Calculated properties

orthorhombic CaMgSi$_{2}$ [Pnma] by r2SCAN meta-GGA => wavelength (dip in reflectance) 580 nm, reflectance (dip in reflectance) 40 %
monoclinic RbSrMnI$_{5}$ [C2/c] by r2SCAN+U+rVV10 => sizes of spin moments (with spin-orbit coupling, Mn) 4.53 μB
orthorhombic YCoGa$_{4}$ [Pmma] by r2SCAN meta-GGA => mean Bader basin volume (Y) 15.8 Å³, mean Bader basin volume (Co) 14.2 Å³, mean Bader basin volume (Ga) 17.4 Å³
orthorhombic Cu$_{4}$Au$_{2}$Al [Cmmm] by r2SCAN meta-GGA => states at Fermi level with spin-orbit coupling 0.34 per eV per atom
C22H28Cd3N2O14P2 [P-1] by r2SCAN + spin-orbit coupling => r2SCAN gap with the coupling 3.74 eV
Y2Pt4AgAl3 [P-4m2] by r2SCAN meta-GGA => interband ε2 (3 eV) 7.8, interband ε2 (5 eV) 6.9
CeIrH6 [R-3m] by r2SCAN meta-GGA => sizes of spin moments (with spin-orbit coupling, Ce) 0.96 μB, net spin moment (with spin-orbit coupling) 0.99 μB per formula unit
monoclinic SrLaAgS$_{3}$ [P2$_{1}$/m] by r2SCAN+rVV10 => band centre from the valence band top (filled shells, S 3p) -2.30 eV
monoclinic C$_{8}$H$_{5}$ClN$_{2}$O [P2$_{1}$/c] by r2SCAN+rVV10 => distance to the next valence band 0.00 eV
triclinic C$_{8}$H$_{8}$NO$_{9}$Pr [P-1] by r2SCAN+rVV10 (remark: 4f levels left out) => theoretical band gap 2.84 eV
monoclinic Li$_{2}$Mn$_{3}$RhO$_{8}$ [C2/m] by r2SCAN+U => volume 10.2 Å³/atom
orthorhombic Ca$_{2}$Mg$_{2}$Cu [Cmc2$_{1}$] by r2SCAN meta-GGA => electrons per atom (filled shells, Cu 3d) 9.9, band centre from the Fermi level (filled shells, Cu 3d) -2.93 eV